formula; symmetry; method; K0 [GPa]
NaCaSnBrCl4; Cm, #8; r²SCAN+rVV10; 19
Al4GeO8; P-4m2; DFT-r2SCAN; 206
Ti4Ta3C4N3; R-3m, #166; DFT-r2SCAN; 305
Hf7Ti2O9; P-62m, #189; r²SCAN+U; 221